Computed values

LaF2(H2O)6⁺ (aq), dodecahedral, singlet; B3LYP-D4/C-PCM with 12 explicit outer waters; ⟨d(La–F)⟩ 2.409 Å; mean lanthanum–oxygen distance for inner-sphere water ligands 2.690 Å; n_HB donated to outer-shell waters 12; number of solute–outer water hydrogen bonds with the solute as acceptor 8